r²SCAN gives the manganese germanide Mn5Ge3 [I4/mcm] an average volume per atom of 14.1 A^3/atom.